r2SCAN+rVV10//rev-vdW-DF2 run on the reaction Ru(PhEt)(chd)* + O* → Ru(chd)* + cyclo[C(CH2CH3)(O)CHCHCHCHCH]* on Ru(0001) precovered with 7.5 O per nm², 1.59 nm² cell, PhEt: ethylbenzene, chd: 1,3-cyclohexadiene (remark: the same calculation in rev-vdW-DF2 missed its lab check on clean surfaces' barriers; the clean surface's value is doubtful; only an estimate, as no saddle converged; the clean surface's cell may differ in width; it binds differently on the clean surface) finished: energy of the transition state less that on the clean surface, both relative to the gas = 1.37 eV